Computed values

gas-phase reaction CaI2 → CaI + I
functional: a collision-limit estimate on PBE0-D3(BJ)
remark: not checked against measurements
log10 k_∞ (s⁻¹), upper bound, 200 °C: -22.3
log10 k_∞ (s⁻¹), upper bound, 300 °C: -15.6
log10 k_∞ (s⁻¹), upper bound, 400 °C: -10.8

β-Ga2O3 (space group C2/m), interstitial H next to interstitial O, charge -1, C1 but nearly Cs symmetry
functional: HSE06 at r²SCAN's lattice
H–O bond length at the defect: 0.990 Å
H···A distance (A = nearest acceptor faced by the defect H, here O): 1.339 Å

H2O adsorbed on Mo(110)
functional: rev-vdW-DF2
remark: this method missed its lab check on binding energies
adsorption Gibbs free energy ΔG_ads(T, p) at T = 200 °C and p = 10 Pa, harmonic approximation: 0.38 eV
adsorption Gibbs free energy ΔG_ads(T, p) at T = 300 °C and p = 10 Pa, harmonic approximation: 0.59 eV
adsorption Gibbs free energy ΔG_ads(T, p) at T = 400 °C and p = 10 Pa, harmonic approximation: 0.80 eV

amorphous 4:2:3 indium-gallium-zinc oxide, O atom (bonded to 2 In and 2 Zn; 3.59 Å from the defect) at an O vacancy holding two H (charge +2; as one H on metal and a hydroxyl; the missing O was bonded to 3 In; nearest metals In at 2.1 Å, In at 2.5 Å, Zn at 2.8 Å, In at 2.9 Å and Zn at 3.4 Å)
functional: LAK on r²SCAN geometries
remark: such values missed their lab check; a learned potential made the glass
oxygen-17 quadrupolar coupling C_Q: 1.92 MHz

bare Cu(111) slab, reaction HfCp(NMe2)3 → C11H22HfN3* + H* (by C-H scission; HfCp(NMe2)3 = (cyclopentadienyl)tris(dimethylamido)hafnium) at a full inhibitor layer of hexafluoroacetylacetone (enol) (bound by Hhfac → C5HO2F6* + ½ H2; 2.7 per nm²), 1.48 nm² supercell, gas pressure 10 Pa
functional: transition-state theory on optB88-vdW//r²SCAN+rVV10
remark: not checked against measurements; a product has no bond to the surface, and might desorb; an unconfirmed saddle; assumes that the H is carried off; the inhibitors move aside, over an unknown barrier; with estimated vibrations
log10 of the net turnover frequency in s⁻¹ at 150 °C, neglecting competing reactions: -7.6
log10 of the net turnover frequency in s⁻¹ at 250 °C, neglecting competing reactions: -6.7
log10 of the net turnover frequency in s⁻¹ at 350 °C, neglecting competing reactions: -6.0

gas-phase dissociative ionization e⁻ + TiMeCl2 → TiCl2 + CH3⁺ + 2 e⁻
functional: CCSD(T)//ωB97X-D3(BJ)
remark: not checked against measurements
E_th (thermochemical, 0 K): 12.40 eV

electron attachment to an isolated TiCl₃(OSiH₃) molecule with dissociation into neutral TiCl₃ and the SiH₃O⁻ anion
functional: PBE0-D3(BJ)//ωB97X-D3(BJ)
remark: not checked against measurements
E_th (thermochemical, 0 K): 1.51 eV

amorphous In-Ga-Zn oxide (In:Ga:Zn = 3:1:2), In atom (bonded to 6 O; 3.51 Å from the defect) at an O vacancy holding one H (charge +1; as H on metal; the missing O was bonded to 3 In and 1 Zn; nearest metals Zn at 1.8 Å, In at 2.1 Å, In at 2.5 Å, In at 2.6 Å and Zn at 3.6 Å)
functional: LAK on r²SCAN geometries
remark: such values missed their lab check, which had only other elements; a learned potential made the glass
quadrupole coupling constant C_Q of ¹¹⁵In: -81 MHz

P21/c-phase ZrO₂ with 3.12% of cation sites Y, 3.12% of cation sites Sc and 1.56% of O sites vacant to compensate charge, stress-free, Zr₃₀YScO₆₃ SQS supercell, one configuration
functional: HSE06 on r²SCAN+rVV10 geometries
remark: not checked against measurements
E − E_Pca2_1: -58.4 meV per formula unit

wolfram (space group Im-3m, #229), relaxed (112)[-1-11] shear, constant hydrostatic P = 4 GPa, stress and strain measured from the pressurized state
functional: RPBE
τ_true at shear strain γ = 19.2%: 17.2 GPa
τ_true at shear strain γ = 21%: 16.5 GPa

Pb on Sn's site in free-standing monolayer 1T-SnS2
functional: r²SCAN+rVV10
remark: such values missed their lab check
ε(0/2+) − E_v: -0.33 eV
E_c − ε(0/2+): 2.28 eV
ε(+2/0) vs. vacuum: -7.44 eV

AlB2-type scandium diboride, monocrystalline, zero surface specularity, mean over crystallographic orientations
functional: PBEsol + a Boltzmann size-effect model
remark: not checked against measurements; its bulk resistivity comes from a calculation that missed its lab check
square-wire resistivity at 295 K and 5 nm linewidth: 26.6 μΩ-cm
square-wire resistivity at 295 K and 10 nm linewidth: 16.9 μΩ-cm
square-wire resistivity at 295 K and 20 nm linewidth: 12.0 μΩ-cm
square-wire resistivity at 295 K and 50 nm linewidth: 9.14 μΩ-cm

bare Ru(0001) slab, reaction RuO4 → RuO3* + O* at a full inhibitor layer of pyridine (bound by pyridine → pyridine*; 2.5 per nm²), less one molecule per cell,, A = 1.57 nm² per cell
functional: optB88-vdW//r²SCAN+rVV10
remark: not checked against measurements; its electronic state is in doubt
energy change of reaction from isolated reactants to adsorbed products: -5.06 eV

Σ3 (441)/(225)[1-10] asymmetric tilt interface of CsCl-structured RuAl
functional: LAK + Landauer transport
remark: the same calculation in r2SCAN missed its lab check on pure metals' clean boundaries
area-normalized resistance: 1.58 fΩ m²
mean electron reflectance with the (441) grain as the incident side: 68.3 %
mean electron reflectance with the (225) grain as the incident side: 67.9 %
Landauer G/A: 0.4319 ×10¹⁵ S/m²

quartz (silicon(IV) oxide) (space group P3₂21, #154), Pt in an interstitial position, spin-polarized, total moment 0 μB at charge state 0 and 1 μB at charge state -1
functional: DFT-r2SCAN
remark: one charge is never the lowest (negative U); this method missed its lab check
ε(1−/0) − E_v: 5.42 eV
E_c − ε(1−/0): 1.19 eV

N_O in amorphous In-Ga-Zn-O (In:Ga:Zn = 2:1:1), host O site (original neighbors: Ga 1.79 Å, Zn 1.93 Å, In 2.08 Å), Fermi level: CBM, references: 1/2 N₂, 1/2 O₂
functional: HSE06 (relaxed in HSE06)
remark: a learned potential made the glass; not checked against measurements, and a related check on crystals missed; one site in one model
formation energy of the defect in the +1 charge state: 5.24 eV
formation energy of the defect in the 0 charge state: 4.67 eV
formation energy of the defect in the -1 charge state: 4.58 eV